Computed values

The reaction Al-N + HCl → Al-Cl + H-N of one molecule with one Al-N bond in amorphous-phase AlN (at one 1.85 Å bond picked for a low transition state, with the attacked Al bonded to 4 N, and the leaving N to 4 Al at angles of 88°, 92° and 113° to the bond, in the product) was studied in r2SCAN+rVV10 (remark: a learned potential made the glass; other bonds change too; the molecule falls apart with no barrier; the attacked bond doesn't fully break), where its d(Al–N) between the attacked and leaving atoms equals 1.89 angstrom, its Al(attacked)–Cl(molecule) distance equals 2.46 angstrom, its Cl–H distance (Cl from the molecule, H the transferred atom) equals 3.63 angstrom and its distance d(N–H) between the leaving and transferred atoms equals 1.03 angstrom.